DFT results

C2SiTi in P6_3mc, (0001) in-plane biaxial strain of -1%
functional: PET-MAD-S 1.6 (machine-learned potential)
remark: without LO-TO splitting
top zone-centre optical mode: 846 cm^-1

Al2O6SnSr in R32
functional: SevenNet-0 (machine-learned potential)
remark: without LO-TO splitting
top zone-centre optical mode: 754 cm^-1

BiAsO4 (bismuth orthoarsenate) in Cmmm
functional: DFT-PBEsol
remark: without LO-TO splitting
top zone-centre optical mode: 684 cm^-1

A15 Mo3Si in Pm-3n
functional: DFT-r2SCAN
remark: without LO-TO splitting
top zone-centre optical mode: 339 cm^-1